Computed values

| compound | space group | case | measured | method | remark | result |
|---|---|---|---|---|---|---|
| MgCdSnGeO6 | R3 | - | - | SevenNet-0+D3(BJ) (machine-learned potential) | - | formation energy -1.88 eV per atom |
| ordered Ge0.75Si0.25 | P6_3mc | (10-10) surface, H-capped slab of thickness 10.3 Å | - | DFT-PBEsol | - | electron affinity χ 3.69 eV |
| Si2CGe | R3m | neutral C_Ge defect, 28 atoms per supercell | - | GFN1-xTB (tight binding) | - | density of states N(E) averaged over approximately EF ± 0.4 eV 0.344 states/eV per atom |
| rutile CrO2 | P42/mnm | (001) surface, 7.3 Å film | - | DFT-PBE | doubtful: the gap is so narrow that the bands may be crossed or inverted | calculated band gap 0.05 eV |
| trigonal Te | - | (0001) surface, 15.9 Å thin film | - | LAK | doubtful: it includes the strain energy of another functional's geometry | γ_surf 0.43 J/m2 |
| quartz (SiO2) | P3_221 | (0001) surface, 7.3 Å thin film | SiO2 (phase not stated): electron affinity = 0.9 eV | DFT-r2SCAN | - | electron affinity χ 4.45 eV |
| ordered Ge0.25Si0.75O2 | Cmmm | Al_Si defect (site 2 of 2), 1-in-6 replacement | - | revPBE+D3(BJ) | doubtful: it includes the strain energy of another functional's geometry | substitution energy E_sub 0.82 eV |
| CuSb2GaTe5 | P3m1 | Bi substituting for Te (site 5 of 5), 1 in 20 | - | SevenNet-0 (machine-learned potential) | doubtful: it includes the strain energy of another functional's geometry | substitution energy E_sub 0.50 eV |